Computed values

[harmonic transition-state theory on r²SCAN+rVV10//rev-vdW-DF2] *HCOOH → *CHOH + *O on CH2CHCHCH2*-precovered Ru(0001), 2.0 CH2CHCHCH2* nm⁻², periodic surface cell of 1.02 square nanometres (remark: the same calculation in rev-vdW-DF2 missed its lab check on clean surfaces' barriers; any barrier to entering the layer is left out): log10 of the reaction probability per collision from the gas (300 °C, if the layer doesn't block it) = -2.8
[harmonic transition-state theory on rev-vdW-DF2] the reaction Ir(MeCp)(cod)* → Ir(cyclo[C(CH2)CHCHCHCH])(cod)* + H* on Ir(211) precovered with 5.5 H per nm², 1.82 nm² cell, cod: 1,5-cyclooctadiene (remark: this method missed its lab check on clean surfaces' barriers; the barrier may be far too high, as the path may not begin at the reactant's lowest pose; any barrier to entering the layer is left out; may be too fast, as any rise to the separated fragments isn't counted): log10 of the reaction probability per collision from the gas (300 °C, if the layer doesn't block it) = 0.0
[harmonic transition-state theory on RPBE//rev-vdW-DF2] the reaction HCOOH* → CHOH* + O* on Mo(110) precovered with 10.7 CO per nm², 1.12 nm² cell (remark: any barrier to entering the layer is left out): log10 of the reaction probability per collision from the gas (300 °C, if the layer doesn't block it) = -22.8
[harmonic transition-state theory on RPBE//rev-vdW-DF2] reaction NiCp(NO)* → Ni(cyclo[CCHCHCHCH])(NO)* + H* on Si-terminated NiSi2(111) precovered with 5.2 CH3 per nm², periodic surface cell of 1.15 square nanometres (remark: may be too fast, as any rise to the separated fragments isn't counted): log10 of the reaction probability per collision from the gas (300 °C, if the layer doesn't block it) = -20.7